DFT results

Formula	Symmetry	System	Functional	Formation energy [eV]
Ta5RhPt4	P4/mmm	neutral Pt-on-Rh antisite, 40-atom cell, from the pure elements	GGA-PBEsol	-0.50